Compound	Symmetry	Functional	Electron band mass [m0]
Ca₂SnGeAs₄	#82	DFT (PBEsol)	1.77